First-principles data

Formula & Space group & System & Functional & Shortest Ar-Co distance [Å] \\
\hline
Co & Fm-3m & interstitial argon atom, ferromagnetic, another low site, Ar takes a site of Co and pushes that atom out, Ar next to 13 Co, host Co displaced off the lattice sites, 0.08 Å from the nearest ideal Co site & RPBE & 2.58 \\